First-principles data

DFT (r2SCAN) run on Ca4C3 in No. 7 finished: ρ = 2.09 g/cc, cohesive energy of the solid = 4.64 eV atom⁻¹, total DOS at the Fermi energy = 0.36 per eV per atom
r2SCAN+U run on Cd3Ni2Mn3O8 in No. 21 finished: ρ = 6.83 g/cc, energy above the convex hull of competing phases = 72 meV/atom
r2SCAN+rVV10 run on HgWI6 in P-1 finished: ρ = 6.54 g/cc, energy above the convex hull of competing phases = 36 meV/atom, cohesive energy of the solid = 2.41 eV atom⁻¹
DFT (r2SCAN) run on TaW2Ge in P4/nmm finished: ρ = 16.08 g/cc, energy above the convex hull of competing phases = 112 meV/atom, cohesive energy of the solid = 7.00 eV atom⁻¹, total DOS at the Fermi energy = 0.44 per eV per atom
r2SCAN+rVV10 run on Mg2Ti(CN2)N2 in No. 164 finished: ρ = 3.44 g/cc, energy above the convex hull of competing phases = 33 meV/atom, cohesive energy of the solid = 5.61 eV atom⁻¹
r2SCAN+rVV10 run on HgSn2As2 in No. 164 finished: ρ = 6.65 g/cc, energy above the convex hull of competing phases = 89 meV/atom, cohesive energy of the solid = 2.75 eV atom⁻¹, total DOS at the Fermi energy = 0.22 per eV per atom
DFT (r2SCAN) run on Ni2ScS4 in No. 12 finished: ρ = 4.01 g/cc, energy above the convex hull of competing phases = 109 meV/atom, cohesive energy of the solid = 4.56 eV atom⁻¹, total DOS at the Fermi energy = 0.41 per eV per atom
DFT (r2SCAN) run on GaO in P63/mmc, no spin finished: ρ = 5.47 g/cc, cohesive energy of the solid = 4.45 eV atom⁻¹
DFT (r2SCAN) run on PdHfO4 in P2/c finished: ρ = 8.43 g/cc, energy above the convex hull of competing phases = 92 meV/atom, cohesive energy of the solid = 5.67 eV atom⁻¹
r2SCAN+rVV10 run on Co2PtS3 in P-3m1 finished: ρ = 7.42 g/cc, energy above the convex hull of competing phases = 122 meV/atom, cohesive energy of the solid = 4.61 eV atom⁻¹, total DOS at the Fermi energy = 0.29 per eV per atom
r2SCAN+rVV10 run on ZrC2N4 in No. 41 finished: ρ = 4.32 g/cc, energy above the convex hull of competing phases = 47 meV/atom, cohesive energy of the solid = 6.43 eV atom⁻¹
r2SCAN+rVV10 run on Cu5Se3 in P42/mnm finished: ρ = 6.97 g/cc, energy above the convex hull of competing phases = 18 meV/atom, cohesive energy of the solid = 3.75 eV atom⁻¹, total DOS at the Fermi energy = 0.73 per eV per atom
r2SCAN+rVV10 run on InZr3N5 in No. 63 finished: ρ = 6.87 g/cc, energy above the convex hull of competing phases = 81 meV/atom, cohesive energy of the solid = 6.36 eV atom⁻¹
r2SCAN+rVV10 run on Li4Al3H3 in R-3m, no spin finished: ρ = 1.63 g/cc, cohesive energy of the solid = 2.74 eV atom⁻¹, total DOS at the Fermi energy = 0.169 per eV per atom
r2SCAN+rVV10 run on Bi2NiS5 in P-1 finished: ρ = 5.67 g/cc, energy above the convex hull of competing phases = 97 meV/atom, cohesive energy of the solid = 3.53 eV atom⁻¹
DFT (r2SCAN) run on Nb3N2 in No. 182 finished: ρ = 8.05 g/cc, cohesive energy of the solid = 6.72 eV atom⁻¹, total DOS at the Fermi energy = 0.559 per eV per atom
r2SCAN+rVV10 run on TiWS4 in No. 8, spin-paired calculation finished: ρ = 5.30 g/cc, cohesive energy of the solid = 5.41 eV atom⁻¹, total DOS at the Fermi energy = 0.267 per eV per atom
r2SCAN+rVV10 run on Sn2SbO6 in No. 9 finished: ρ = 6.83 g/cc, energy above the convex hull of competing phases = 27 meV/atom, cohesive energy of the solid = 4.78 eV atom⁻¹
DFT (r2SCAN) run on CuV6O15 in No. 42 finished: ρ = 3.53 g/cc, energy above the convex hull of competing phases = 26 meV/atom, cohesive energy of the solid = 5.74 eV atom⁻¹, total DOS at the Fermi energy = 0.13 per eV per atom
DFT (r2SCAN) run on Cu4MgO3 in P2 finished: ρ = 5.33 g/cc, energy above the convex hull of competing phases = 192 meV/atom, cohesive energy of the solid = 4.16 eV atom⁻¹
DFT (r2SCAN) run on KCaGd2Y3O5Cl6 in No. 8 finished: ρ = 3.80 g/cc, cohesive energy of the solid = 5.60 eV atom⁻¹
revTPSS run on ScNbFe2CoSi in No. 36 finished: ρ = 7.10 g/cc, total DOS at the Fermi energy = 0.80 per eV per atom
DFT (r2SCAN) run on CuZnAuS2 in No. 160 finished: ρ = 6.52 g/cc, energy above the convex hull of competing phases = 106 meV/atom, cohesive energy of the solid = 3.34 eV atom⁻¹
r2SCAN+U run on Fe2TcO5 in No. 15 finished: ρ = 5.79 g/cc, energy above the convex hull of competing phases = 25 meV/atom
DFT (r2SCAN) run on CaCr2Bi2 in No. 139 finished: ρ = 7.16 g/cc, energy above the convex hull of competing phases = 227 meV/atom, cohesive energy of the solid = 2.87 eV atom⁻¹, total DOS at the Fermi energy = 0.48 per eV per atom
r2SCAN+U run on PtVO2 in No. 12 finished: ρ = 9.56 g/cc, energy above the convex hull of competing phases = 197 meV/atom, total DOS at the Fermi energy = 0.39 per eV per atom
r2SCAN+rVV10 run on Sr2AuCdSnBi in No. 156 finished: ρ = 7.94 g/cc, energy above the convex hull of competing phases = 57 meV/atom, cohesive energy of the solid = 3.23 eV atom⁻¹, total DOS at the Fermi energy = 0.03 per eV per atom
r2SCAN+rVV10 run on LiCdBi in No. 62 finished: ρ = 7.22 g/cc, energy above the convex hull of competing phases = 54 meV/atom, cohesive energy of the solid = 2.10 eV atom⁻¹, total DOS at the Fermi energy = 0.04 per eV per atom
r2SCAN+rVV10 run on AlTiNS2 in No. 156 finished: ρ = 3.10 g/cc, energy above the convex hull of competing phases = 204 meV/atom, cohesive energy of the solid = 5.30 eV atom⁻¹
DFT (r2SCAN) run on Sr4ZnO5 in Pca21 finished: ρ = 5.10 g/cc, energy above the convex hull of competing phases = 22 meV/atom, cohesive energy of the solid = 4.98 eV atom⁻¹
DFT (r2SCAN) run on BaCoRuO5 in No. 131 finished: ρ = 5.18 g/cc, cohesive energy of the solid = 5.05 eV atom⁻¹
r2SCAN+U run on orthorhombic NdCoO3 in Pnma finished: ρ = 7.74 g/cc; vs lab value: density 7.738 g/cm³ (perovskite, from unit-cell volume)